Calculations on KBiTi2O6 (space group Imm2) with r2SCAN yield a calculated band gap of 0.44 eV. Experimentally, K0.5Bi0.5TiO3 (alloy, P4mm) has an optical gap of 3.01 eV (ceramic, direct, (αhν)^2 plot, UV-visible Tauc plot).
Calculations on InCrF6 (space group Imma) with r2SCAN+U yield a calculated band gap of 3.66 eV.
Calculations on TlNO3 (space group Pnma) with HSE06 yield a calculated band gap of 4.73 eV.
Calculations on Bi3MgCa2Rb3 (space group Cmme, orthorhombic) with HSE06 yield a calculated band gap of 1.24 eV.